Simulation summary

| Formula | Symmetry | Case | Theory | Remark | Result |
|---|---|---|---|---|---|
| monoclinic Li2RbTlTeSe | Pm, No. 6 | +3% (001) biaxial strain, out-of-plane dimension fixed | DFT-PBEsol | - | electron effective mass 0.40 m_0 |
| K2ZrTiO6 | Cm | +1.6% uniaxial strain along [100] | DD-r2SCANH | - | theoretical energy gap 4.87 eV |
| trigonal Pd7Ge2Si2 | P3m1, No. 156 | - | PET-MAD-S 1.6 (machine-learned potential) | - | ΔH_f -0.42 eV atom⁻¹ |
| Sn8S4SeTe3 | C2/m | -1% uniaxial strain along [001] | DFT (r2SCAN) | - | strain energy 0.474 meV atom⁻¹; uniaxial stress σ (positive in tension) -0.516 GPa |
| orthorhombic InHf5 | Cmmm, No. 65 | - | LDA+SOC | - | density of states within about 0.2 eV of the Fermi energy 1.119 states/eV per atom |
| Ti3Pt | Cmcm | - | DFT (r2SCAN) | - | Θ_D (elastic) 230.4 K |
| triclinic C14H12N2S4 | P-1, No. 2 | P = 2 GPa | rVV10 | - | minimum optical phonon frequency ω_min at the Γ point (imaginary modes negative) 66.07 cm^-1 |
| tetragonal BaGe2As2 | P42mc, No. 105 | - | SOGGA11 | - | ΔH_f -0.54 eV atom⁻¹ |
| W3VSe8 | P-6m2 | - | BEEF-vdW | doubtful: it includes the strain energy of another functional's geometry | ΔH_f -0.53 eV atom⁻¹ |
| monoclinic Zn3HgSSe3 | Cm, No. 8 | - | DFT (r2SCAN) | - | volume per atom 23.4 Å^3/atom |
| monoclinic Al2Zr6PN | C2/m, No. 12 | - | PET-OMat-S (machine-learned potential) | - | volume per atom 19.1 Å^3/atom |
| tetragonal NiVZr2Ge2 | P-4m2, No. 115 | - | hybrid DFT (HSE06) | - | net magnetic moment μ 0.38 μB per atom |